Task: estimate the PBEsol result for an NbOI2-type monolayer of NbOI2 (at -1% biaxial strain, relaxed from a polar start) (remark: not checked against measurements; it has no polar well).
Answer: lattice constant along the M–O chain axis 3.821 Å, lattice constant along the halogen-bridged axis 7.392 Å, separation of the two outermost atomic planes 4.57 Å, metal dimerization Δ = d_long − d_short of the M–M distances across the halogen bridges 1.229 Å, 2D stress along the metal–oxygen chain axis (tensile positive) -2.35 N/m and 2D stress along the halogen-bridged axis, positive if tensile -0.72 N/m